crystal	space group	case	functional	remark	ΔE relative to the Immm configuration [meV per atom]
monoclinic Co2NiSi6	C2/c	-	vdW-DF-cx	doubtful: it includes the strain energy of another functional's geometry	-0.178
orthorhombic TiV3O8	Pmmm	-	DFT-r2SCAN	doubtful: it includes the strain energy of another functional's geometry	0.582
orthorhombic ordered Hf0.25Zr0.75O2	Pmmm	-	r2SCAN+D3(BJ)	-	0.315
orthorhombic Li2CuO2	Imm2	-	SevenNet-0 (machine-learned potential)	-	128.6
monoclinic Li2PdO2	C2	-	MACE-MPA-0 (machine-learned potential)	-	106.9
SiGe3O8	Pmm2	-	SevenNet-l3i5 (machine-learned potential)	-	5.842
orthorhombic ordered Sn0.75Si0.25O2	Cmmm	-	DFT-PBEsol	-	-13.28
monoclinic Sn3S2Se	C2/m	atomic ordering with C2/m symmetry	SevenNet-0 (machine-learned potential)	-	-5.068
GeSi3O8	Pmmm	-	SevenNet-l3i5 (machine-learned potential)	-	11.08
orthorhombic ordered Hf0.75Ti0.25O2	Cmmm	-	SevenNet-0 (machine-learned potential)	-	-1.803
monoclinic Sc2InN3	C2/m	-	WC	doubtful: it includes the strain energy of another functional's geometry	-3.524
orthorhombic ordered Sn0.75Ge0.25O2	Pmm2	-	rigid-ion Morse (force field)	-	4.737
HfSnSi2O8	Pmmm	-	DFT-r2SCAN	doubtful: it includes the strain energy of another functional's geometry	-7.174
SnSi3O8	Pmmm	-	rigid-ion Morse (force field)	-	9.167
monoclinic Mg2ZnO3	C2/c	-	rigid-ion Morse (force field)	-	-0.175
monoclinic HfZr2N3	C2/c	-	DFT-PBE	doubtful: it includes the strain energy of another functional's geometry	0.025